Computed values

r²SCAN predicts that a Zn atom (neighbours O at 1.96, 2.03, 2.05 and 2.25 Å; H at 1.77 Å; nearest metal In at 2.95 Å; 1.77 Å from the defect) at an O vacancy holding one H (charge -1; as H on metal; the missing O was bonded to 2 In, 1 Ga and 1 Zn; nearest metals In at 1.8 Å, Zn at 1.9 Å, Ga at 2.3 Å, In at 2.6 Å and Zn at 3.0 Å) in InGaZnO$_{4}$ in the amorphous state (remark: not checked against measurements; a learned potential made the glass; it may ionize in a larger cell; metals trap two of the electrons, and in HSE06 such forms are almost never as stable as charge +1; without the cell's charged background, about 0.2 eV higher per unit of positive charge; with the core hole its sign may differ) has a ΔE$_{B}$(Zn 1s, initial state) with respect to the pristine-film Zn average of -0.15 eV and an initial-state Zn 1s core-level shift (CLS) from the same atom's binding energy in the pristine structure of -0.07 eV.
r²SCAN gives a Zn atom (bonded to 4 O; 3.09 Å from the defect) at an O vacancy with one H 2.7 Å away (charge -1; as H on metal; the missing O was bonded to 1 In and 3 Zn; the metals nearest to the vacant site are Zn at 1.6 Å, Zn at 1.8 Å, In at 2.0 Å, Zn at 2.2 Å and Zn at 3.1 Å) in In-Ga-Zn oxide (amorphous, 5:1:6 metal atomic ratio) (remark: not checked against measurements; a learned potential made the glass; it may ionize in a larger cell; metals trap two of the electrons, and in HSE06 such forms are almost never as stable as charge +1; without the cell's charged background, about 0.2 eV higher per unit of positive charge; with the core hole its sign may differ) a ΔE$_{B}$(Zn 1s, initial state) with respect to the pristine-film Zn average of -0.20 eV and an initial-state Zn 1s core-level shift (CLS) from the same atom's binding energy in the pristine structure of -0.09 eV.
r²SCAN gives a Zn atom (bonded to 4 O and 1 H; to 5 O without the defect; 2.15 Å from the defect) at an O vacancy holding one H (charge +1; as H on metal; the missing O was bonded to 1 In and 3 Zn; nearest metals Zn at 1.7 Å, Zn at 2.0 Å, Zn at 2.3 Å, In at 2.8 Å and In at 3.1 Å) in amorphous In-Zn-O with In:Zn = 1:2 (remark: not checked against measurements; a learned potential made the glass; includes a lasting rearrangement of the glass; without the cell's charged background, about 0.2 eV higher per unit of positive charge; with the core hole its sign may differ) a ΔE$_{B}$(Zn 1s, initial state) with respect to the pristine-film Zn average of 0.45 eV and an initial-state Zn 1s core-level shift (CLS) from the same atom's binding energy in the pristine structure of 0.25 eV.
r²SCAN gives a Zn atom (bonded to 4 O; 3.32 Å from the defect) at an O vacancy (charge +2; the missing O was bonded to 3 In and 1 Zn; nearest metals In at 2.3 Å, In at 2.3 Å, In at 2.4 Å, Zn at 2.8 Å and Zn at 3.3 Å) in In-Ga-Zn oxide (amorphous, 2:1:3 metal atomic ratio) (remark: not checked against measurements; a learned potential made the glass; without the cell's charged background, about 0.2 eV higher per unit of positive charge; with the core hole its sign may differ) a ΔE$_{B}$(Zn 1s, initial state) with respect to the pristine-film Zn average of -0.28 eV and an initial-state Zn 1s core-level shift (CLS) from the same atom's binding energy in the pristine structure of -0.13 eV.
r²SCAN gives a Zn atom (bonded to 3 O; 3.89 Å from the defect) at an O vacancy holding two H (charge +2; as one H on metal and a hydroxyl; the missing O was bonded to 2 Ga and 1 Zn; nearest metals Ga at 1.8 Å, Ga at 1.9 Å, Zn at 3.2 Å, Ga at 3.4 Å and Ga at 3.5 Å) in amorphous Ga-Zn-O with Ga:Zn = 2:1 (remark: not checked against measurements; a learned potential made the glass; without the cell's charged background, about 0.2 eV higher per unit of positive charge; with the core hole its sign may differ) a ΔE$_{B}$(Zn 1s, initial state) with respect to the pristine-film Zn average of 0.45 eV and an initial-state Zn 1s core-level shift (CLS) from the same atom's binding energy in the pristine structure of 0.11 eV.
r²SCAN predicts that a Zn atom (bonded to 4 O; 3.36 Å from the defect) at interstitial H (charge +1; as a hydroxyl; nearest metals Ga at 2.4 Å, Ga at 2.4 Å, Ga at 2.8 Å, Ga at 3.0 Å and Ga at 3.1 Å) in amorphous Ga-Zn-O with Ga:Zn = 5:1 (remark: not checked against measurements; a learned potential made the glass; without the cell's charged background, about 0.2 eV higher per unit of positive charge; with the core hole its sign may differ) has a ΔE$_{B}$(Zn 1s, initial state) with respect to the pristine-film Zn average of -0.07 eV and an initial-state Zn 1s core-level shift (CLS) from the same atom's binding energy in the pristine structure of 0.06 eV.
r²SCAN predicts that a Zn atom (bonded to 5 O; to 4 O without the defect; 3.12 Å from the defect) at an O vacancy with one H 4.6 Å away (charge -1; as H on metal; the missing O was bonded to 3 In and 1 Zn; the metals nearest to the vacant site are In at 1.7 Å, In at 2.3 Å, In at 2.5 Å, In at 2.5 Å and Zn at 3.5 Å) in amorphous In-Zn-O with In:Zn = 1:1 (remark: not checked against measurements; a learned potential made the glass; it may ionize in a larger cell; metals trap two of the electrons, and in HSE06 such forms are almost never as stable as charge +1; without the cell's charged background, about 0.2 eV higher per unit of positive charge; with the core hole its sign may differ) has a ΔE$_{B}$(Zn 1s, initial state) with respect to the pristine-film Zn average of -0.46 eV and an initial-state Zn 1s core-level shift (CLS) from the same atom's binding energy in the pristine structure of -0.32 eV.
r²SCAN predicts that a Zn atom (with a share of the trapped electrons; neighbours O at 2.00, 2.03 and 2.03 Å; nearest metal Ga at 2.36 Å; 2.88 Å from the defect) at interstitial H (charge -1; as a hydroxyl; nearest metals Ga at 2.5 Å, Ga at 2.6 Å, Zn at 2.6 Å, Zn at 2.9 Å and Zn at 3.4 Å) in amorphous Ga-Zn-O with Ga:Zn = 1:1 (remark: not checked against measurements; a learned potential made the glass; metals trap two of the electrons; includes a lasting rearrangement of the glass; without the cell's charged background, about 0.2 eV higher per unit of positive charge; with the core hole its sign may differ) has a ΔE$_{B}$(Zn 1s, initial state) with respect to the pristine-film Zn average of 0.35 eV and an initial-state Zn 1s core-level shift (CLS) from the same atom's binding energy in the pristine structure of 0.24 eV.
r²SCAN predicts that a Zn atom (bonded to 4 O; 2.89 Å from the defect) at an O vacancy (charge +2; the missing O was bonded to 1 In, 1 Ga and 2 Zn; nearest metals Ga at 2.2 Å, Zn at 2.2 Å, Zn at 2.3 Å, In at 2.5 Å and Zn at 2.9 Å) in In-Ga-Zn oxide (amorphous, 1:3:6 metal atomic ratio) (remark: not checked against measurements; a learned potential made the glass; without the cell's charged background, about 0.2 eV higher per unit of positive charge; with the core hole its sign may differ) has a ΔE$_{B}$(Zn 1s, initial state) with respect to the pristine-film Zn average of -0.17 eV and an initial-state Zn 1s core-level shift (CLS) from the same atom's binding energy in the pristine structure of 0.34 eV.
r²SCAN predicts that a Zn atom (bonded to 4 O; 3.94 Å from the defect) at an O vacancy (charge +2; the missing O was bonded to 2 Ga and 1 Zn; nearest metals Zn at 2.0 Å, Ga at 2.4 Å, Ga at 3.0 Å, Zn at 3.5 Å and In at 3.6 Å) in In-Ga-Zn oxide (amorphous, 1:4:1 metal atomic ratio) (remark: not checked against measurements; a learned potential made the glass; without the cell's charged background, about 0.2 eV higher per unit of positive charge; with the core hole its sign may differ) has a ΔE$_{B}$(Zn 1s, initial state) with respect to the pristine-film Zn average of -0.28 eV and an initial-state Zn 1s core-level shift (CLS) from the same atom's binding energy in the pristine structure of 0.00 eV.
r²SCAN gives a Zn atom (bonded to 4 O; 3.65 Å from the defect) at an O vacancy (charge 0; the missing O was bonded to 2 Ga and 2 Zn; nearest metals Ga at 1.5 Å, Zn at 1.5 Å, Ga at 1.9 Å, Zn at 2.9 Å and Ga at 3.5 Å) in amorphous Ga-Zn-O with Ga:Zn = 1:2 (remark: not checked against measurements; a learned potential made the glass; with the core hole its sign may differ) a ΔE$_{B}$(Zn 1s, initial state) with respect to the pristine-film Zn average of -0.03 eV and an initial-state Zn 1s core-level shift (CLS) from the same atom's binding energy in the pristine structure of -0.28 eV.
r²SCAN gives a Zn atom (bonded to 4 O; 3.93 Å from the defect) at an O vacancy with one H 2.5 Å away (charge -1; as H on metal; the missing O was bonded to 4 In; the metals nearest to the vacant site are In at 1.6 Å, In at 1.9 Å, In at 2.4 Å, In at 2.6 Å and Zn at 3.6 Å) in amorphous In-Zn-O with In:Zn = 2:1 (remark: not checked against measurements; a learned potential made the glass; it may ionize in a larger cell; metals trap two of the electrons, and in HSE06 such forms are almost never as stable as charge +1; without the cell's charged background, about 0.2 eV higher per unit of positive charge; with the core hole its sign may differ) a ΔE$_{B}$(Zn 1s, initial state) with respect to the pristine-film Zn average of -0.41 eV and an initial-state Zn 1s core-level shift (CLS) from the same atom's binding energy in the pristine structure of 0.06 eV.
r²SCAN predicts that a Zn atom (bonded to 4 O; 2.76 Å from the defect) at an O vacancy with one H 3.5 Å away (charge -1; as H on metal; the missing O was bonded to 1 In and 3 Zn; the metals nearest to the vacant site are In at 1.6 Å, Zn at 1.9 Å, Zn at 2.6 Å, Zn at 2.6 Å and Zn at 3.0 Å) in amorphous In-Zn-O with In:Zn = 1:5 (remark: not checked against measurements; a learned potential made the glass; metals trap two of the electrons, and in HSE06 such forms are almost never as stable as charge +1; includes a lasting rearrangement of the glass; without the cell's charged background, about 0.2 eV higher per unit of positive charge; with the core hole its sign may differ) has a ΔE$_{B}$(Zn 1s, initial state) with respect to the pristine-film Zn average of 0.05 eV and an initial-state Zn 1s core-level shift (CLS) from the same atom's binding energy in the pristine structure of -0.07 eV.
r²SCAN gives a Zn atom (bonded to 4 O; 3.40 Å from the defect) at an O vacancy (charge +2; the missing O was bonded to 4 Zn; nearest metals Zn at 2.1 Å, Zn at 2.4 Å, Zn at 2.5 Å, Zn at 2.5 Å and Zn at 3.0 Å) in amorphous Ga-Zn-O with Ga:Zn = 1:5 (remark: not checked against measurements; a learned potential made the glass; without the cell's charged background, about 0.2 eV higher per unit of positive charge; with the core hole its sign may differ) a ΔE$_{B}$(Zn 1s, initial state) with respect to the pristine-film Zn average of -0.07 eV and an initial-state Zn 1s core-level shift (CLS) from the same atom's binding energy in the pristine structure of 0.08 eV.
r²SCAN predicts that a Zn atom (neighbours O at 1.89, 1.94, 1.96 and 2.34 Å; nearest metal Ga at 2.89 Å) in amorphous In-Ga-Zn oxide (In:Ga:Zn = 2:3:1) (defect-free, quenched sample 3) (remark: not checked against measurements; a learned potential made the glass) has a ΔE$_{B}$(Zn 1s, initial state) with respect to the pristine-film Zn average of -0.11 eV.
r²SCAN predicts that a Zn atom (bonded to 4 O; 2.70 Å from the defect) at interstitial H (charge -1; as a hydroxyl; nearest metals Zn at 2.4 Å, Zn at 2.7 Å, Zn at 2.7 Å, In at 2.8 Å and In at 2.9 Å) in amorphous In-Zn oxide (In:Zn = 1:3) (remark: not checked against measurements; a learned potential made the glass; it may ionize in a larger cell; metals trap two of the electrons, and in HSE06 such forms are almost never as stable as charge +1; includes a lasting rearrangement of the glass; without the cell's charged background, about 0.2 eV higher per unit of positive charge; with the core hole its sign may differ) has a ΔE$_{B}$(Zn 1s, initial state) with respect to the pristine-film Zn average of 0.06 eV and an initial-state Zn 1s core-level shift (CLS) from the same atom's binding energy in the pristine structure of -0.01 eV.